Calculations on Hf2Co21B6 (Fm-3m) with r2SCAN yield a ΔH<sub>f</sub> of -0.2 eV atom⁻¹.

With r2SCAN, we obtain for ζ-Ti<sub>4</sub>N<sub>3</sub> a ΔH<sub>f</sub> of -1.7 eV atom⁻¹.

Calculations on In2Ge2O7 (C2/m) with HSE06 yield a ΔH<sub>f</sub> of -1.7 eV atom⁻¹.

Calculations on Al<sub>3</sub>Hf<sub>3</sub>C (No. 227) with r2SCAN yield a ΔH<sub>f</sub> of -0.6 eV atom⁻¹.